Computed values

DFT (r2SCAN) gives an O atom (neighbours Ga at 1.86 Å (which has 4 O), Zn at 2.05 Å (5 O), Zn at 2.06 Å (4 O), In at 2.20 Å (5 O); 2.38 Å from the defect) at an O vacancy with one H 2.7 Å away (charge -1; as H on metal; the missing O was bonded to 1 In and 2 Zn; the metals nearest to the vacant site are Zn at 1.2 Å, Zn at 1.8 Å, In at 2.3 Å, Ga at 2.9 Å and Ga at 2.9 Å) in a-InGaZnO4 (remark: not checked against measurements; a learned potential made the glass; metals trap two of the electrons, and in HSE06 such forms are almost never as stable as charge +1; without the cell's charged background, about 0.2 eV higher per unit of positive charge; with the core hole its sign may differ) a ΔEB(O 1s, initial state) with respect to the pristine-film O average of 0.36 eV and a defect-induced initial-state shift in the O 1s binding energy of the same atom of -0.30 eV.

r2SCAN with HSE06 band edges gives interstitial Ru in MgZn7Se8 [F-43m] (an ordered alloy) (remark: a lower state may be missing; such peaks were too low in GaN) an emission peak energy for radiative electron capture in charge state +2 of 1.09 eV.

harmonic transition-state theory on r2SCAN+rVV10//rev-vdW-DF2 predicts that the reaction ZrCp2Cl2* → Zr(cyclo[CCHCHCHCH])CpCl2* + H* on Al-terminated D023-ZrAl3(110) (remark: the same calculation in rev-vdW-DF2 missed its lab check on barriers) has a log10 k_fwd (s⁻¹) at 200 °C of 4.8, a log10 k_fwd (s⁻¹) at 300 °C of 6.1, a log10 k_fwd (s⁻¹) at 400 °C of 7.1, a log10 of the reverse rate coefficient in s⁻¹ per surface site at 300 °C, for unit coverages of the reacting species of 3.2 and a log10 of the reaction probability per gas-surface collision at 300 °C of -2.6.

rev-vdW-DF2//r2SCAN+rVV10 gives the etch step CCl4(g) → CCl3 (on 1 Ru) + Cl (on 1 Ru), where the CCl3 is held only through its Cl, with no bond from its C to the surface (CCl4 breaking its C-Cl bond) on RuO2(110) at zero adsorbate coverage (surface unit cell of 1.18 nm²) (remark: not checked against measurements; a far lower form of the product probably exists; its electronic state is in doubt; r2SCAN+rVV10's magnetism here may be an artefact) a barrier height for the reverse reaction of -0.06 eV.